## Zn2GeON2 (I-4m2)
DFT (r2SCAN) results
B0: 176 GPa

## cubic Cu6HfWTe8 (F-43m)
hybrid DFT (HSE06) results
formation energy: -0.35 eV per atom

## cubic TiFe3Co8Al4 (Pm-3m)
DFT (r2SCAN) results
crystal density: 7.13 g/cc
energy relative to competing phases: 12 meV/atom
cohesive energy: 4.86 eV per atom
electronic DOS g(EF): 0.16 per eV per atom

## Ag2SiTe3 (Cmc21), temperature: 600, bands: hse06, carriers: holes, doping: 19
AMSET without the carriers' screening of phonons (r2SCAN's bands fitted to HSE06's, with spin-orbit coupling) results
AMSET-calculated hole mobility μh at 600 K: 43 cm² V⁻¹ s⁻¹
AMSET-calculated p-type mobility at 600 K along the axis with the second-highest mobility: 36 cm² V⁻¹ s⁻¹
polar optical phonon (POP) fraction of intrinsic hole scattering at 600 K: 87 %
polar optical phonon scattering rate of holes in the pure crystal at 600 K: 58.4 per ps
hole mobility at p = 10¹⁹ cm⁻³ and 600 K (AMSET): 31 cm² V⁻¹ s⁻¹
σ (p = 10¹⁹ cm⁻³, 600 K, AMSET): 50 S/cm

## monoclinic Mg11HgAs8 (Cc)
r2SCAN+rVV10 results
formation energy: -0.69 eV per atom

## cubic Sc3Ru4Sn(1 0 0) surface (Im-3m)
DFT (r2SCAN) results
specific surface energy: 2.24 J/m²

## rhombohedral PbSnTe2 (R3m)
DFT (r2SCAN) results
crystal density: 7.12 g/cc
energy relative to competing phases: 5 meV/atom
cohesive energy: 3.03 eV per atom

## rhombohedral AgBi3 (R-3m)
r2SCAN+rVV10 results
formation energy: 0.13 eV per atom

## Ag2HgSiO4 (Fmm2), (010) surface
DFT (r2SCAN) results
specific surface energy: 0.44 J/m²

## monoclinic Pb2SnGeTe4 (Cm)
r2SCAN+rVV10 results
volume per atom: 31.9 A^3/atom

## cubic Cd3BeSe4(1 1 0) surface (P-43m)
r2SCAN+rVV10 results
specific surface energy: 0.49 J/m²

## KHf2Pt2BiSb2 (P3m1)
hybrid DFT (HSE06) results
calculated VBM–CBM gap: 0.38 eV

## orthorhombic CaPt2O5 (Cmcm)
hybrid DFT (HSE06) results
calculated VBM–CBM gap: 2.92 eV

## Zn2InNS2 (Cmc21)
r2SCAN+rVV10 results
volume per atom: 17.9 A^3/atom

## YbTa2O6 (Pnma), (201) surface
DFT (r2SCAN) results
ionization energy: 2.69 eV

## monoclinic NaAlSi6O(CN2)4N6(1 0 -2) surface (P21)
DFT (r2SCAN) results
ionization energy: 5.90 eV

## tetragonal Ag2BeSnTe4 (I-4)
HSE06+D3 results
calculated smallest direct gap: 1.35 eV
crystal density: 6.19 g/cc
energy relative to competing phases: 45 meV/atom

## TmGaSi (I41md)
isotropic Eliashberg theory in r2SCAN results
superconducting Tc within the isotropic approximation to Eliashberg theory: 0.0 K

## hexagonal YCu2Zn (P63/mmc)
DFT (r2SCAN) results
B0: 90 GPa

## rhombohedral Bi2Sb2Te3(10-17) surface (R-3m)
r2SCAN+rVV10 results
E_vac − EF: 4.21 eV

## orthorhombic GePS (Pnma)
hybrid DFT (HSE06) results
calculated smallest direct gap: 1.80 eV

## PtO (P42/mmc)
r2SCAN, intrinsic part, bands filled at 300 K results
collinear spin Hall conductivity from r2SCAN with spins parallel to the spin current: 81 ħ/e S/cm
spin Hall conductivity (r2SCAN): 190 ħ/e S/cm

## monoclinic FeV2S4 (C2/m)
r2SCAN, with independent particles results
thin-film extinction coefficient (k) at λ = 365 nm: 1.61
film refractive index at 365 nm: 3.10

## CuS2 (Pa-3)
DFT (r2SCAN) results
r2SCAN electron-phonon resistivity at 300 K in the lowest-resistivity direction: 33.11 μΩ-cm
resistivity anisotropy ρ_max/ρ_min (r2SCAN): 1.00
r2SCAN electron-phonon resistivity at 77 K in the Ziman approximation: 4.98 μΩ-cm
phonon-limited TCR at 300 K: 0.371 % per K
τ_Drude (300 K, r2SCAN): 7.6 fs
ħω_p (r²SCAN): 4.41 eV